| Compound | Space group | Case | Functional | Remark | Result |
|---|---|---|---|---|---|
| MoOBr4 adsorbed on tetragonal MoSi2(110) with mixed Mo/Si termination | - | - | rev-vdW-DF2 | - | change in zero-point energy upon adsorption 0.01 eV; net QTAIM charge on the adsorbate -1.30 e; change in work function due to adsorption of one adsorbate per 1.25 nm² 1.23 eV; top harmonic vibrational frequency of the adsorbed species 629 1/cm |
| PdSi | Pnma | 0.2 at.% excess Si | PBEsol + dilute-defect thermodynamics | the same calculation in r2SCAN missed its lab check on diffusion in compounds | effective activation energy for Si vacancy-mediated diffusion along the a axis at 300 °C (formation + migration) 3.03 eV; total effective diffusion barrier (formation + migration) for Pd_i along [100] at 300 °C 4.46 eV |
| gaseous GaCl2(OtBu) | - | name: (tert-butoxo)dichlorogallium | binary-encounter-Bethe (BEB) theory on Hartree-Fock orbitals with an ωB97M-V threshold | not checked against measurements | maximum total electron ionization cross section σ_max 20.1 Å²; position of the maximum in the electron ionisation cross-section 78 eV |
| TiC | No. 225 | Au in an interstitial position (Au_i) | optB86b-vdW on r2SCAN geometries | not checked against measurements; it pushes an atom of C off its site | impurity formation energy of Au with μ_Au = E_bulk(Au) 7.55 eV |
| polar orthorhombic (Pca21) ZrO2 with Sc on 3.12% of the cation sites and F on 1.56% of the anion sites | - | stress-free, one quasi-random Zr31ScO63F cell, uniform polarization reversal through the tetragonal structure | HSE06 on r2SCAN+rVV10 geometries | - | calculated band gap (at the transition state) 5.8 eV |
| aqueous cleavage of the Si-O bond of Si(OH)-O at a corner of the prism Si6O9, on the edge between its two triangles, whose other corners bear H (a cluster model of SiO2) by OH⁻ | - | 3 further explicit waters, etchant at 1 mol/L, associative path | B3LYP-D4/C-PCM | this method missed its lab check | ΔG at 25 °C from the lower to the upper of the two points defining the ωB97M-V barrier 72.8 kJ/mol |
| Mo(NH2)Br3 adsorbed on the Mo/N-terminated (001) surface of β-Mo2N | - | - | rev-vdW-DF2 | - | net QTAIM charge on the adsorbate -1.03 e; change in work function due to adsorption of one adsorbate per 1.08 nm² 0.01 eV; top harmonic vibrational frequency of the adsorbed species 3394 1/cm |
| a-InGaO (In:Ga = 1:2) | - | O atom (bonded to 2 In and 2 Ga at 1.82 to 2.62 Å), defect-free, quenched sample 2 | r2SCAN with semicore states | such values missed their lab check; a learned potential made the glass; the sign means little, as η is near 1 | ¹⁷O quadrupole coupling constant (C_Q) -3.43 MHz |
| alpha-quartz SiO2 | P3221 | Ge on Si's site next to interstitial O, charge +2, spin 1, about C1 symmetry, nucleus: O with 1 Si at 1.64 Å and 1 Ge at 1.72 Å, 2.61 Å from the atom with the most spin | r2SCAN on HSE06 geometries | in a test radical the isotropic part was over 25% off the all-electron value | a_iso(¹⁷O) -4.07 MHz; ¹⁷O anisotropic hfi parameter (A∥ − a)/2 -2.40 MHz |
| attack of HF2⁻, accompanied by NH4⁺, that cleaves the Si–O bond of Si(OH)3-OSiH3 (a molecular model of SiO2) in water | - | 3 further explicit waters, etchant at 1 mol/L, its parts already together, associative path | r2SCAN-D4/SMD//B3LYP-D4 | this method missed its lab check; the change with temperature is unreliable | log10 k (Eyring, per bond, k in s⁻¹, 80 °C, 1 M preassociated etchant) 4.8 |
| InGaZnO4 (space group R3m) doped with 1.4×10²¹ cm⁻³ Ti on 11.1% of the Ga sites | - | crystal with Ga and Zn in separate layers, periodic array of neutral dopants, at the undoped r2SCAN lattice, no spin-orbit coupling | DFT-r2SCAN | not checked against measurements | EF − E_CBM of the pure host at equal electron concentration with a homogeneous compensating background charge 1.344 eV |
| mixed H/Br-terminated Si(111), made from the one-H-per-top-Si-atom surface by replacing 7.8 H per nm² with Br | - | reaction H(surface) + 1/2 Br2(g) → Br(surface) + 1/2 H2(g), 1.15 nm² cell | HSE06//r2SCAN+rVV10 | r2SCAN+rVV10 missed its lab check on metals | average ΔE of reaction over the coverage range from zero to the present coverage -1.11 eV |
| Ge at the Σ7 symmetric tilt grain boundary with [0001] tilt axis and (21-30) boundary plane in hcp Ru | - | substituting on the most open Ru site, one solute atom per 0.61 nm² | DFT-r2SCAN | this method missed its lab check | E_seg relative to a substitutional site in bulk Ru (negative if bound) -0.69 eV |
| zinc-blende Si0.5Ge0.5 | - | B–vacancy complex (B_Ge–V_Si), an ordered alloy, net spin 0 μB at charge +1 and 1 μB at charge 0 | HISS | this method missed its lab check | (+1/0) charge transition level above the VBM 0.28 eV; (+1/0) charge transition level below the CBM 1.07 eV |
| rearranged OH-terminated amorphous Al2O3 after adsorption of 5.4 HCl/nm² | - | 1.11 nm² cell | r2SCAN+rVV10 | a rebuilt layer, which a real surface needn't reach; one patch of a glass that a learned potential made | mean QTAIM (Bader) atomic charge of added H bonded to 1 O 0.62 e; mean H-O bond distance for added H coordinated to 1 O 0.984 Å |
| gas-phase dissociative electron attachment e⁻ + SiMe2Br2 → SiMe2Br⁻ + Br | - | - | PBE0-D3(BJ)//ωB97X-D3(BJ) | not checked against measurements | Eth (thermochemical, 0 K) 2.57 eV |
| antiparallel bilayer of MoSi2N4 in AbBcBbA CbBaBbC stacking | - | sites lettered from the bottom, anions in capitals | r2SCAN+rVV10 | not checked against measurements | calculated band gap 1.9 eV |
| zinc-blende GaP | F-43m | vacancy of Ga next to a vacancy of P, charge +1, spin 1/2, about Cs symmetry, nucleus: P with 3 Ga at 2.31 to 2.34 Å, 3.6 Å from the atom with the most spin, mean of 2 alike | DFT-HSE06 | - | Voronoi spin population of the atom 0.056 electrons; Ns↑ − Ns↓ in the atom's PAW sphere 0.007 electrons; p-orbital spin population in the atom's PAW sphere 0.029 electrons; atomic d spin population ρd (PAW sphere) 0.001 electrons |
| clean W(110) | - | reaction Mo(MeCp)(CO)2(NO) → O* + C8H7MoNO2* (Mo(MeCp)(CO)2(NO) = dicarbonyl(methylcyclopentadienyl)(nitrosyl)molybdenum) at a full inhibitor layer of aniline (bound by aniline → C6H6N* + ½ H2; 2.0 per nm²), 1.48 nm² cell, gas at 10 Pa | transition-state theory on rev-vdW-DF2//r2SCAN+rVV10 | not checked against measurements; an upper limit; with estimated vibrations | log10 γ (γ = reaction probability per collision) at 250 °C 0.0 |
| Cl atom loss from gas-phase RuCl3(NH2)⁻ to give RuCl2(NH2)⁻ | - | - | ωB97M-V//ωB97X-D3(BJ) | not checked against measurements; a ground state's spin is unsure | E_diss at 0 K 3.34 eV |
| ZnO in the flat-layer P6_3/mmc-type hexagonal structure (planarity imposed), 25% of cation sites occupied by Ca | - | stress-free, one quasi-random Zn36Ca12O48 cell | r2SCAN+rVV10 | not checked against measurements | unit-cell dimension a 3.534 Å; lattice constant c 4.553 Å |
| IrAl | Pm-3m | free-standing 1.82 nm thick (111) film, 21 atomic layers, both faces Al-terminated | RPBE on rescaled r2SCAN geometries | not checked against measurements | per-atom excess energy E_exc vs. bulk (0 K, extra atoms vs. Al metal) 0.107 eV per atom; excess energy per unit nominal surface area at 0 K with metallic aluminum as the reference for surplus atoms 1.13 J/m² |
| rhombohedral perovskite LaAlO3 | - | H in an interstitial position (H_i), charge -1 | DFT-r2SCAN | such values missed their lab check, which had only other elements | La 3d binding-energy shift from the defect-free crystal in the initial-state approximation (average of 2 atoms 1.9 Å from the defect center) -0.85 eV; Al 2p binding-energy shift from the defect-free crystal in the initial-state approximation (average of 4 atoms 2.7 Å from the defect center) -0.02 eV; La 3d binding-energy shift from the defect-free crystal in the initial-state approximation (average of 4 atoms 4.2 Å from the defect center) -0.24 eV; initial-state Al 2p core-level shift ΔEB with respect to the perfect crystal for the atom at 4.7 Å from the defect centre -0.06 eV |
| cubic zinc-blende AlN with 8.33% of the cations substituted by Dy | - | stress-free, one quasi-random Al44Dy4N48 cell | HSE06 on r2SCAN+rVV10 geometries | not checked against measurements; 4f levels left out | VBO vs. wurtzite phase, anion-site alignment -0.15 eV; shift of the conduction band minimum from its wurtzite-phase value, referenced to the anions -0.86 eV |